Calculated properties

- Sn$_2$Cd$_2$Sb$_3$P in C2, #5: HSE06 with spin–orbit coupling undoped Seebeck coefficient (300 K) -341 μV/K, undoped Seebeck coefficient (600 K) -175 μV/K, undoped Seebeck coefficient (900 K) -125 μV/K
- TiAg$_2$BaSe$_3$S in P1, #1: r2SCAN with spin–orbit coupling (remark: The undoped crystal's own electrons and holes change the coefficient by 10 μV/K or more up to 10¹⁸ per cm³ at 900 K, and the second set's often at heavier doping and lower temperature too. Those values hang on the gap, and on giving electrons and holes the same relaxation time. r2SCAN usually makes a gap too narrow. HSE06 gives these bands a gap of 1.33 eV) undoped Seebeck coefficient (600 K) 378 μV/K, undoped Seebeck coefficient (900 K) 293 μV/K
- Mo$_2$Cs$_3$O$_6$F$_3$ in P6$_3$/mmc, #194: r²SCAN (remark: without LO-TO splitting) top optical phonon 952 cm-1
- AgCd2GaTe4 in I-42m: HSE06 with spin–orbit coupling undoped conductivity over relaxation time (600 K) 3e-05 ×10¹⁸ per Ω m s, undoped conductivity over relaxation time (900 K) 0.0026 ×10¹⁸ per Ω m s
- InBi$_3$Te$_6$ in R3m, #160: r2SCAN+rVV10 mean phonon frequency (Bi) 70 cm-1, mean phonon frequency (In) 90 cm-1, mean phonon frequency (Te) 91 cm-1
- AgC$_5$O$_3$NH$_4$S in C2, #5: r²SCAN refractive indices for light polarised (at θ = 21° from z and φ = 0° from x) 1.650, refractive indices for light polarised (along b) 1.767, refractive indices for light polarised (at θ = 69° from z and φ = 180° from x) 1.937
- CdSe in R3m, #160: r2SCAN+rVV10 and r2SCAN (remark: signs depend on the cell's orientation) piezoelectric stress coefficient (e15) -0.14 C/m², piezoelectric stress coefficient (e22) 0.06 C/m², piezoelectric stress coefficient (e31) -0.17 C/m², piezoelectric stress coefficient (e33) 0.30 C/m²
- CrGdTeO$_6$ in P$\bar{3}$1c, #163, evaluated at temperature T = 600 K: r2SCAN+U lattice thermal conductivity 5.0 W/(m K), isotopically pure lattice thermal conductivity 5.1 W/(m K), lattice thermal conductivity in 100 nm grains 4.0 W/(m K), lattice thermal diffusivity 1.7 mm²/s, isochoric heat capacity 3.02 MJ/(m³ K), heat capacity weighted anharmonic linewidth percent of frequency 1.8
- Cr$_2$AlGaO$_6$ in R3, #146: r2SCAN+U rms displacement along one axis at 298 K (Ga) 0.057 Å, rms displacement along one axis at 298 K (Al) 0.057 Å, rms displacement along one axis at 298 K (Cr) 0.051 Å, rms displacement along one axis at 298 K (O) 0.062 Å
- Pt$_2$FeTi in I4/mmm, #139: GGA-PBEsol resistivity at 300 K (a) 15 μΩ cm, resistivity at 300 K (c) 9.9 μΩ cm
- gamma-Y2Si2O7 in P21/c, holes: r2SCAN with spin–orbit coupling Seebeck coefficient at 600 K (doping 1e+18 per cm³) 779 μV/K, Seebeck coefficient at 600 K (doping 1e+19 per cm³) 581 μV/K, Seebeck coefficient at 600 K (doping 1e+20 per cm³) 384 μV/K, Seebeck coefficient at 600 K (doping 1e+21 per cm³) 198 μV/K
- CuHPO$_4$ in R$\bar{3}$, #148, evaluated at temperature T = 300 K: r²SCAN frequency below which heat is carried (50%) 42 cm-1, frequency below which heat is carried (90%) 109 cm-1
- GeSiON$_2$ in P2$_1$, #4: r²SCAN (remark: signs depend on the cell's orientation) Pockels coefficient (r22) -0.86 pm/V, Pockels coefficient (r32) 0.74 pm/V, Pockels coefficient (r61) 0.64 pm/V, Pockels coefficient (r12) 0.55 pm/V, Pockels coefficient (r43) 0.48 pm/V, Pockels coefficient (r52) 0.37 pm/V
- Rh$_2$Th in P6$_3$/mmc, #194: r²SCAN rms displacement along one axis at 0 K (Th) 0.032 Å, rms displacement along one axis at 0 K (Rh) 0.042 Å
- SnPb$_3$Te$_4$ in Pm$\bar{3}$m, #221, p-type carriers: r2SCAN with spin–orbit coupling (remark: The undoped crystal's own electrons and holes change the coefficient by 10 μV/K or more up to 10¹⁹ per cm³ at 300 K, up to 10²⁰ at 600 K and up to 10²⁰ at 900 K, and the second set's often at heavier doping and lower temperature too. Those values, of which some even have their sign reversed, hang on the overlap, and on giving electrons and holes the same relaxation time. r2SCAN can close a real gap. HSE06 gives these bands no gap) Seebeck coefficient at 900 K (doping 1e+18 per cm³) -23 μV/K, Seebeck coefficient at 900 K (doping 1e+19 per cm³) 4 μV/K, Seebeck coefficient at 900 K (doping 1e+20 per cm³) 165 μV/K, Seebeck coefficient at 900 K (doping 1e+21 per cm³) 105 μV/K
- ZnCa$_3$Ge$_5$O$_{14}$ in P321, #150: r²SCAN (remark: signs depend on the cell's orientation) electrons' part of the Pockels coefficient (r11) 0.55 pm/V, electrons' part of the Pockels coefficient (r41) 0.00 pm/V
- NiBiSbO$_6$ in P4$_2$nm, #102: r2SCAN+U energy of formation -1.3 eV/atom
- BaVF7 in P21/m: r²SCAN strongest infrared line 508 cm-1, strongest infrared line's intensity 756 km/mol, total infrared intensity 3087 km/mol, highest polar longitudinal frequency 716 cm-1
- Ba$_4$O$_3$F$_2$ in C2/m, #12, evaluated at temperature T = 300 K: r²SCAN lattice thermal conductivity within one 100 nm grain (a) 1.1 W/(m K), lattice thermal conductivity within one 100 nm grain (b) 1.8 W/(m K), lattice thermal conductivity within one 100 nm grain (c) 1.1 W/(m K)
- Ga$_2$BaSiS$_6$ in P1, #1, evaluated at temperature T = 600 K: r²SCAN frequency below which heat is carried in 100 nm grains (50%) 37 cm-1, frequency below which heat is carried in 100 nm grains (90%) 217 cm-1
- Na$_2$SO$_4$-III, free carriers (electrons): HSE06 with spin–orbit coupling highest power factor over relaxation time (300 K) 3.0 ×10¹⁰ W/(m K² s), highest power factor over relaxation time (600 K) 8.4 ×10¹⁰ W/(m K² s), highest power factor over relaxation time (900 K) 15 ×10¹⁰ W/(m K² s)
- layered Li2MnO3 in C2/m: r2SCAN+U rms displacement along one axis at 298 K (Li) 0.109 Å, rms displacement along one axis at 298 K (Mn) 0.053 Å, rms displacement along one axis at 298 K (O) 0.067 Å
- Hf5BN4 in I4/m: r²SCAN volume 12 Å³/atom
- In$_2$CaP$_2$ in P6$_3$/mmc, #194, p-type carriers: r2SCAN with spin–orbit coupling (remark: The undoped crystal's own electrons and holes change the coefficient by 10 μV/K or more up to 10¹⁸ per cm³ at 900 K, and the second set's often at heavier doping and lower temperature too. Those values hang on the gap, and on giving electrons and holes the same relaxation time. r2SCAN usually makes a gap too narrow. HSE06 gives these bands a gap of 1.12 eV) Seebeck coefficient at 600 K (doping 1e+18 per cm³) 447 μV/K, Seebeck coefficient at 600 K (doping 1e+19 per cm³) 254 μV/K, Seebeck coefficient at 600 K (doping 1e+20 per cm³) 93 μV/K
- ordered Mg$_{0.5}$Cd$_{0.5}$Se in R3m, #160, p-type carriers: HSE06 with spin–orbit coupling Seebeck coefficient at 600 K (doping 1e+18 per cm³) 600 μV/K, Seebeck coefficient at 600 K (doping 1e+19 per cm³) 404 μV/K, Seebeck coefficient at 600 K (doping 1e+20 per cm³) 223 μV/K, Seebeck coefficient at 600 K (doping 1e+21 per cm³) 89 μV/K
- GeSiS4 in I-4, at 600 K: r²SCAN lattice thermal conductivity within one 100 nm grain (a) 2.9 W/(m K), lattice thermal conductivity within one 100 nm grain (b) 2.9 W/(m K), lattice thermal conductivity within one 100 nm grain (c) 3.4 W/(m K)
- Cu$_2$CsI$_3$ in Cmcm, #63: r2SCAN+rVV10 (remark: has imaginary modes; without LO-TO splitting) top optical phonon 157 cm-1
- AgRu$_2$P$_4$O$_{14}$ in P$\bar{1}$, #2: r²SCAN (remark: may be too low, without LO-TO splitting) highest phonon frequency 1146 cm-1
- BiCa$_2$Sr$_2$SbO in I4mm, #107: r2SCAN+rVV10 and r2SCAN largest longitudinal e 0.37 C/m², largest longitudinal d 4.8 pC/N, largest shear d 4.6 pC/N, size of hydrostatic d 2.5 pC/N, largest longitudinal g 27.3 mV m/N, largest thickness coupling k2 0.9 %
- B$_6$C in R$\bar{3}$m, #166, evaluated at temperature T = 300 K: r²SCAN cubic forces at classical thermal displacements percent of harmonic 13, four phonon percent of heat carrying phonons scattering 1, tunnelling percent of conductivity 0.00
- ordered WSe$_{0.5}$S$_{1.5}$ in P$\bar{6}$m2, #187: r2SCAN+rVV10 and r2SCAN (remark: signs depend on the cell's orientation) piezoelectric strain coefficient (d22) 0.0 pC/N
- CoO$_2$ in C2/m, #12: r2SCAN+U+rVV10 rms displacement at 298 K (Co, a) 0.056 Å, rms displacement at 298 K (Co, b) 0.057 Å, rms displacement at 298 K (Co, c) 0.077 Å, rms displacement at 298 K (O, a) 0.072 Å, rms displacement at 298 K (O, b) 0.072 Å, rms displacement at 298 K (O, c) 0.082 Å